Simulation summary

formula, space group, method, remark, magnetic moment [μB per atom]
NiTe3, C2/m, r²SCAN+rVV10, -, 0.00
ErPt5Ga2, I4/mmm, r²SCAN, 4f moments left out, 0.00
FrMgSb, Pnma, r²SCAN, -, 0.00
Cs2Hf4Sb4ON, P4/mmm, r²SCAN, -, 0.00
Al2CTe, I-42d, r²SCAN, -, 0.00
Ti2SnO6, P-31m, HSEsol, -, 0.00
Ni5RuAl3Te, P4/nmm, HSE06, -, 0.07
Pb8PtO8, P-4m2, r²SCAN+rVV10, -, 0.00
MgNi8Zn11Ge4, Cm, r²SCAN+rVV10, -, 0.00
YNiSi, Pnma, r²SCAN, -, 0.00
Sc7Pd40BeSn8, I4/mmm, r²SCAN, -, 0.00
weberite-type Y3TaO7, C2221, HSE06, -, 0.00
Bi4SeS2, R-3m, r²SCAN+rVV10, -, 0.00
TiO2, Pm-3m, r²SCAN, -, 0.00
KLi9Ba17Sc9Si18, Pmm2, r²SCAN+rVV10, -, 0.00
PbBiMn2AlO8, Cm, r²SCAN+rVV10, -, 0.00